First-principles data

At the RS-DDH level, alpha-carbon monoxide (at 1 GPa) shows a calculated energy band gap of 11.31 eV.

According to MACE-MPA-0+D3(BJ) (machine-learned potential), Ga2Se2S (space group Cm) has a bulk modulus B of 39 GPa.

At the PBEsol+DMFT level, MgTaCo₂ (space group P4/mmm) (+1.6% biaxial strain in the (001) plane) shows a calculated energy band gap of 0.00 eV.

At the DFT (r2SCAN) level, TiTaNbIr (space group F4̄3m) shows an electrical resistivity at 300 K of 18.2 micro-ohm cm.

In the lab, Li3As (Na3As type, P63/mmc) shows a density of 2.42 g/cm³. At the DFT (r2SCAN) level, lithium arsenide (space group Fm3̄m) shows a ρ of 2.832 g/cm3.

Experiment gives CdS (P63mc) a band gap of 2.41 eV. According to PBEsol0, wurtzite CdS (space group P63mc) has a calculated energy band gap of 2.47 eV.

At the DFT-PBEsol level, Ga₃AlPAs₃ (space group R3m) (-1.2% biaxial strain in the (11-20) plane) shows a wavenumber of the lowest-lying optical phonon at the Brillouin zone centre (negative if imaginary) of 48.56 1/cm.

At the LDA+SOC level, KIF₂ (space group P6₃/mmc) (-1.5% biaxial strain in the (10-10) plane) shows a wavenumber of the lowest-lying optical phonon at the Brillouin zone centre (negative if imaginary) of -42.82 1/cm.

At the hybrid DFT (HSE06) level, Al2NP (space group Pmn21) shows a calculated energy band gap of 1.10 eV.

According to hybrid DFT (HSE06), Ni₂AuZn₃ (space group P4/mmm) (remark: without LO-TO splitting) has a highest optical phonon frequency at Γ of 240 1/cm.

At the PET-OMAD-S (machine-learned potential) level, In2Al3P5 (space group I-4m2) shows a G_VRH of 35.36 GPa, an E_VRH of 91.74 GPa, an elastic constant C11 of 132.5 GPa, an elastic constant C12 of 35.72 GPa, an elastic constant C13 of 59.16 GPa and an elastic constant C33 of 105.8 GPa.

At the DFT-PBEsol level, Li3NbS3Te (space group R3m) (+2% biaxial strain in the (0001) plane, other dimensions held) (remark: without LO-TO splitting) shows a highest optical phonon frequency at Γ of 469 1/cm.